{"formula": "ZnCl₂ adsorbed at a hydroxylated β-Ga₂O₃(010) surface with 5.8 singly coordinated and 5.8 bridging OH per nm²", "case": "associative (non-dissociative) adsorption at 0.73 nm⁻²", "xc": "r2SCAN+rVV10", "remark": "partly dissociated, with a bond stretched by over 18%", "energy cost of deforming the surface to its adsorbed geometry [eV]": 1.63, "E(adsorbate in adsorbed geometry) − E(relaxed free adsorbate) [eV]": 1.96, "E_int between the deformed adsorbate and surface [eV]": -5.61, "E_c^nl contribution to E_ads [eV]": -0.33, "ZPE change on adsorption [eV]": 0.02, "ω_max of the adsorbate (harmonic) [cm-1]": 367}
{"formula": "S substituting for Mo at the coincidence interface of tetragonal MoSi2(110) with Ti(0001)", "case": "1 solute per 0.71 nm², 4:9 surface unit cell match, twist angle 0.1°, Ti strain 2.8% and 2.5%", "xc": "r²SCAN", "remark": "not checked against measurements; an idealized interface, with no sites tried inside the Ti; the conductor would break within itself first", "E_FS^seg, bulk MoSi₂ substitutional site to MoSi₂ fracture surface (negative if bound) [eV]": -5.84}
{"formula": "In-Zn-O in the amorphous phase (In:Zn at. ratio 1:1)", "case": "O atom (neighbours Zn at 1.98 Å (which has 5 O), Zn at 2.02 Å (4 O), Zn at 2.02 Å (4 O), In at 2.16 Å (5 O); 2.42 Å from the defect) at interstitial H (charge 0; as H on metal; nearest metals Zn at 1.7 Å, In at 2.1 Å, In at 2.4 Å, In at 3.0 Å and In at 3.3 Å)", "xc": "r²SCAN", "remark": "a learned potential made the glass; the structure isn't a minimum in HSE06; this form is never the stable one in HSE06", "isotropic ¹⁷O hyperfine constant a_iso [MHz]": -28.1, "smallest-magnitude principal value of the ¹⁷O hyperfine tensor [MHz]": -2.7, "¹⁷O HFC tensor principal value of intermediate magnitude [MHz]": -2.9, "largest-magnitude principal component of the oxygen-17 hyperfine interaction [MHz]": -78.7}
{"formula": "H–Si(100)(2×1) with one Si–H bond per dimer atom", "case": "band of the Si-H stretch of SiH bonded to Ru and three Si (one mode per cell) at the reacting site after the step Si-H* + RuCp2 → Si-Ru(C5H5)* + CpH, cell area 1.2 nm²", "xc": "rev-vdW-DF2", "remark": "the product may have lower forms", "average length of the stretching bonds [Å]": 1.527}